formula & symmetry & system & theory & remark & result \\
\hline
VWPt6 & P-6m2 & Ni(Pt) (site 2 of 2), sublattice concentration 1/18 & HSE & - & density of electronic states g(E) within roughly 0.4 eV on either side of the Fermi level 0.431 states/eV per atom \\
orthorhombic Ta$_{2}$NbW$_{5}$ & Pmm2 & $\mathrm{W_{Nb}}^{×}$ defect, 32 atoms/cell & GGA-PBEsol & - & density of electronic states g(E) within roughly 0.4 eV on either side of the Fermi level 0.758 states/eV per atom \\
triclinic Rb$_{2}$Li$_{2}$SiO$_{4}$ & P$\bar{1}$ & - & HSE & - & calculated band-gap energy 5.8 eV \\
orthorhombic SrCaHf$_{2}$O$_{6}$ & Imm2 & $\mathrm{Nb_{Hf}}$ defect, substitution level 1/6 & r²SCAN & - & total spin magnetic moment of the cell 1 μ_B; maximum spin magnetic moment on a single atom 0.511 μ_B \\
orthorhombic Zr$_{5}$TiGa$_{2}$C$_{2}$ & Amm2 & - & SevenNet-l3i5 (machine-learned potential) & - & incompressibility 119 GPa \\
Nb2W3Mo2 & R-3m & neutral W vacancy (next to 6 Mo and 2 W), 28-atom cell & rev-vdW-DF2 & - & density of electronic states g(E) within roughly 0.4 eV on either side of the Fermi level 0.638 states/eV per atom \\
tetragonal ZrPdIn$_{5}$ & P4/mmm & $\mathrm{Pt_{Pd}}$ defect, substitution level 1/4 & BEEF-vdW & - & substitutional energy 0.0 eV \\
rhombohedral CoPt$_{3}$Al$_{4}$ & R3 & - & PBEsol+DMFT & - & largest screened d-shell local moment in the paramagnetic phase 0.526 μ_B; largest unscreened (instantaneous) d-shell local moment 1.414 μ_B; mass enhancement m*/m 1.481 \\
15R-carborundum & - & $\mathrm{Ru_{Si}}$ defect (site 2 of 5), substitution level 1/20 & MACE-MPA-0 (machine-learned potential) & - & substitutional energy 3.5 eV \\
Ca8PN4 & F-43m & (001) surface, 5.2 Å film & HSE & - & density of electronic states g(E) within roughly 0.2 eV on either side of the Fermi level 0.194 states/eV per atom \\
orthorhombic TeSe & P2$_{1}$2$_{1}$2$_{1}$ & (010) slab, 9.9-Å-thick slab & r²SCAN & doubtful & work function φ 5.0 eV \\
tetragonal NiSiP$_{2}$ & P$\bar{4}$m2 & $\mathrm{Va_{P}}^{×}$ defect, 32 atoms/cell & r2SCAN+rVV10 & - & density of electronic states g(E) within roughly 0.4 eV on either side of the Fermi level 0.403 states/eV per atom \\
monoclinic Cu$_{4}$Hg$_{2}$PbGeS$_{6}$Se$_{2}$ & Cm & - & GGA-PBEsol & - & mean atomic volume 21 A^3/atom \\
orthorhombic PtAu$_{5}$Cu$_{6}$ & Immm & (001) slab, 11.8-Å-thick slab & r²SCAN & - & E$_{surf}$ 1.4 J/m2 \\
Ni12Sn3Sb & P4/mmm & Mn substituting for Ni (site 2 of 5), 4.17% Mn & GGA-PBEsol & - & density of electronic states g(E) within roughly 0.4 eV on either side of the Fermi level 0.696 states/eV per atom; electron spin polarization in an energy window around E$_{F}$ -6.71 %; total spin magnetic moment of the cell 2.615 μ_B; maximum spin magnetic moment on a single atom 2.680 μ_B \\
triclinic Ca$_{10}$LiIn & P$\bar{1}$ & - & HSE & - & alloy formation enthalpy from the C2/m parent compounds Ca$_{5}$In and Ca$_{5}$Li -1.777 meV atom⁻¹ \\
Ti2TaNbRu2Al10 & I4/mmm & - & TPSS & - & density of electronic states g(E) within roughly 0.4 eV on either side of the Fermi level 0.645 states/eV per atom; alloy formation enthalpy from the P4/mmm parent compounds TiTaRuAl$_{5}$ and TiNbRuAl$_{5}$ -0.138 meV atom⁻¹ \\
NbPt4Pd2 & - & (110) film, about 11 Å thick (on the ordered crystal's own axes), with Zn for the outermost Pd & GGA-PBEsol & - & work function φ 5.1 eV \\
hexagonal ScCr$_{6}$Ge$_{6}$ & P6/mmm & - & HISS & - & density of electronic states g(E) within roughly 0.4 eV on either side of the Fermi level 0.354 states/eV per atom \\
orthorhombic BaCaSi & Pnma & (100) slab, 16.9-Å-thick slab & HISS+SOC & - & conduction band minimum below the vacuum level 3.7 eV \\
tetragonal W$_{2}$S$_{5}$O & I4/mmm & - & GGA-PBEsol & - & modulus of rigidity (Hill average) 44.16 GPa; Young's modulus (Voigt–Reuss–Hill average) 117.7 GPa; Voigt-Reuss-Hill Poisson ratio ν$_{VRH}$ 0.333; longitudinal wave velocity of the polycrystalline aggregate 5.948 km/s; polycrystalline shear wave velocity 2.977 km/s; Debye characteristic temperature from elastic data 351.4 K \\
monoclinic BaAl$_{4}$O$_{7}$ & C2/c & - & MACE-MPA-0 (machine-learned potential) & - & incompressibility 95 GPa \\
monoclinic AlCu & P2$_{1}$/m & (010) slab, 6.0-Å-thick slab & MS-PBEl & - & density of electronic states g(E) within roughly 0.2 eV on either side of the Fermi level 0.436 states/eV per atom \\
Sc2Cu2Sn & P4/mbm & (101) surface, 9.3 Å film & DFT-LDA & - & work function φ 3.2 eV \\